Simulation summary

[HSE06] Si, vanadium interstitial, charge +2, spin 3/2, about Td symmetry, nucleus: V with 10 Si at 2.47 to 2.76 Å, part of the defect and with the most spin (remark: not checked against measurements): eQV_zz/h (⁵¹V) = 0.00 MHz
[r²SCAN on HSE06 geometries] alpha-quartz SiO2, substitutional vanadium on the Si site, charge -1, spin 1, about C2 symmetry, nucleus: V with 4 O at 1.86 Å, part of the defect and with the most spin (remark: not checked against measurements): eQV_zz/h (⁵¹V) = -0.46 MHz